Calculated properties

Formula  Space group  System  Functional  Remark  Result
Al$_2$InGa$_3$As$_2$N$_4$  P1, No. 1  -  AM05  doubtful  direction-averaged hole mass m$_h$ (harmonic mean) 0.288 m_0
CsAlS2  C2/c  -  rev-vdW-DF2  -  direction-averaged hole mass m$_h$ (harmonic mean) 1.914 m_0
alpha-PbO  P4/nmm  sheet, 1 layer  HSE06@PBE  -  ionisation energy 5.44 eV
LiMg$_7$  Im-3m, No. 229  -  PBEsol  -  ΔH$_f$ 0.00 eV per atom